Computed values

rev-vdW-DF2 with HSE06 band edges run on cubic boron arsenide, fluorine in an interstitial position, chemical potentials referenced to the elemental phases (remark: a lower state may be missing; not checked against measurements) finished: formation energy with the Fermi level at midgap = 0.86 eV, stable charge state q at midgap E_F = -1 e
r2SCAN+rVV10 run on Au_2/1T-HfS2 (monolayer), most stable configuration found, no reaction with the surface (remark: this method missed its lab check; rests on an intact structure that is metastable against reacting with the surface) finished: island binding energy per atom with respect to well-separated adatoms (> 0 if bound) = 0.74 eV, energy cost of splitting off one atom as an isolated adatom = 1.48 eV
CCSD(T)//ωB97X-D3(BJ) run on gaseous TiH3, name: titanium trihydride (remark: not checked against measurements) finished: VIE = 8.70 eV, adiabatic ionisation energy to the rearranged cation = 7.24 eV, vertical EA = 0.82 eV, electron affinity (adiabatic) = 1.11 eV, vertical photodetachment energy of the anion = 1.38 eV
rev-vdW-DF2 run on the reaction CH3NH* → CH3N* + H* on Ru/Si-terminated CsCl-type RuSi(110) (remark: this method missed its lab check) finished: forward activation barrier from the adsorbed reactant = 0.90 eV
RPBE on rescaled PBEsol geometries run on ruthenium aluminide (RuAl) [Pm-3m], step along [011] on the Al-terminated (100) surface, from the stepped (6 -1 1) surface with 12.6 Å wide terraces, stoichiometric unreconstructed steps one layer high, edge termination most favoured by PBEsol at the middle of the chemical potential range, with 6-coordinate Al as its most undercoordinated atom (remark: the same calculation in r2SCAN+rVV10 missed its lab check) finished: formation energy per step-edge period = 1141 meV, step energy per unit length = 267.1 meV/Å
DFT (PBEsol) run on PdAl [P213], randomly located palladium vacancy defects (V_Pd), Pd-site fraction 12%, overall site fraction 6.2/100 finished: smallest nearest-neighbour separation between palladium atoms = 2.90 Å, d_min(Pd–Al) = 2.48 Å, smallest nearest-neighbour separation between aluminum atoms = 2.75 Å
DFT (r2SCAN) run on interstitial F at the metastable form of the coincidence interface of Al3Sc(111) with N-terminated wurtzite AlN(000-1), 1.16 nm² of interface per solute atom, surface cell ratio 4:13, relative rotation 13.9°, residual AlN strain 3.2% / 3.2% (remark: not checked against measurements; an idealized interface, with no sites tried inside the AlN; the clean interface may be only metastable) finished: segregation energy of the most favorable segregation site, with respect to an interstitial site in bulk Al3Sc (negative for binding) = -2.63 eV
PBEsol ΔSCF on r2SCAN geometries run on ZB gallium(III) arsenide, gallium monovacancy adjacent to silicon on the arsenic site, charge -2, atom: As with 3 Ga at 2.42 to 2.45 Å, 2.2 Å from the defect (remark: such values missed their lab check; one k-point can split like atoms by about 0.3 eV) finished: As 3d BE shift vs. pristine crystal = -1.00 eV
scalar-relativistic r2SCAN run on an isolated pair of neutral F and Al atoms, lowest electronic state found, spin-unrestricted finished: ⟨S**2⟩ at r = 0.35 Å = 2.02, ⟨S**2⟩ at r = 0.4 Å = 2.02, ⟨S**2⟩ at r = 0.45 Å = 2.02, ⟨S**2⟩ at r = 0.5 Å = 2.02, ⟨S**2⟩ at r = 0.6 Å = 2.01, ⟨S**2⟩ at r = 0.7 Å = 2.02
rev-vdW-DF2 run on RhCl2 on the (111) surface of rhodium precovered with 9.9 oxygen atoms per nm², slab cell with a surface area of 1.01 nm² (remark: this method missed its lab check on clean surfaces; the layer rearranges into a higher form than its reference, and a lower one may exist; the search may have missed a lower arrangement of the layer) finished: E_form (ref. Rh(s), HCl(g), H2(g)) = 0.51 eV, ΔΔE_ads vs. clean surface (positive = weaker binding) = 1.77 eV
r2SCAN+rVV10 run on OH-terminated amorphous SiO2 (4.1 OH nm⁻²), etch step (*O)2Si(OH)2 + H2O(g) + NH3(g) → (*O)Si(OH)3 + *OH + NH3(g) (H2O breaking the Si-O back bond, with NH3 as the proton's relay; once the site has reacted with 1 H2O), reaction site: Si, initial bonds to O: 1.61, 1.63, 1.63 and 1.63 Å, bond broken: 1.63 Å, cell area: 1.45 nm² (remark: one patch of a glass that a learned potential made; one site of one small amorphous model; the surface is metastable, as it has a lower form) finished: E_HOMO − E_vac of the slab before reaction = -8.05 eV, LUMO level of the slab before the etch step (E_vac = 0) = -1.76 eV, E_HOMO − E_vac of the slab (after the step, any gaseous product desorbed) = -8.12 eV, E_LUMO of the reacted slab (E_vac = 0, any gas product removed) = -1.75 eV
DFT (PBEsol) run on titanium-doped tetragonal-phase HfO2 (P42/nmc), doping level 9.38% of cation sites, fully relaxed, single Hf29Ti3O64 SQS (remark: the same calculation in r2SCAN+rVV10 missed its lab check; the tetragonal cell is distorted, and is tetragonal only on average) finished: ΔE relative to the polar Pca2_1 phase = 42.5 meV per formula unit
HSE06 on r2SCAN geometries run on amorphous Ga2O3 (a-Ga2O3), O atom (neighbours Ga at 1.80 Å (which has 4 O), Ga at 1.87 Å (3 O), Ga at 2.23 Å (5 O); 2.91 Å from the defect) at an O vacancy (charge +1; the missing O was bonded to 3 Ga; nearest metals Ga at 1.9 Å, Ga at 2.2 Å, Ga at 2.3 Å, Ga at 3.3 Å and Ga at 3.4 Å) (remark: a learned potential made the glass; this form is never the stable one in HSE06) finished: integrated s spin density within the atom's PAW sphere = 0.006 electrons, p-projected spin density integrated over the atomic PAW sphere = 0.084 electrons
HSE06 on r2SCAN+rVV10 geometries run on monoclinic (P21/c) Hf0.5Zr0.5O2 with Sc on 12.5% of the cation sites and compensating vacancies on 3.12% of the O sites, clamped to the polar phase's (111) plane at +2% biaxial strain, in its own lowest orientation, one quasi-random Hf14Zr14Sc4O62 cell (remark: not checked against measurements) finished: calculated band gap (counting any defect levels) = 5.12 eV
DFT (PBEsol) run on non-polar orthorhombic (Pbcn) HfO2 with Y on 6.25% of the cation sites, compensating vacancies on 1.56% of the O sites and uncompensated vacancies on 1.56% of the O sites, fully relaxed, single Hf30Y2O62 SQS (remark: not checked against measurements; an electronic state is unsure) finished: min(a_pc, b_pc, c_pc) = 4.939 Å, intermediate pseudocubic lattice parameter = 5.201 Å, maximum pseudocubic lattice parameter = 5.691 Å
DFT (PBEsol) run on m-phase HfO2 (P21/c) with a tellurium content of 12.5% of all cations, fully relaxed, single Hf28Te4O64 SQS (remark: not checked against measurements) finished: average high-frequency dielectric constant ε_∞ = 5.27